Within r2SCAN, an O atom (bonded to 3 Ga; 2.99 Å from the defect) at interstitial H (charge -1; as H on metal; nearest metals Zn at 1.6 Å, Ga at 2.0 Å, Zn at 3.0 Å, Zn at 3.1 Å and In at 3.2 Å) in reduced-density amorphous InGaZnO4 (ρ = 5.53 g cm⁻³) (remark: such values missed their lab check; a learned potential made the glass; usually not the lowest form at this charge) is found to have a nuclear quadrupole coupling constant C_Q of ¹⁷O of 5.79 MHz and a quadrupole asymmetry parameter η of 0.24. Within RPA@PBEsol//r²SCAN+rVV10, H2S on an a-HfO2 surface with an OH density of 6.7 nm⁻² (molecularly adsorbed at 0.84 per nm²) (remark: not checked against measurements; one small patch, and a learned potential made the glass) is found to have a binding energy to the surface (negative if bound) of -0.49 eV.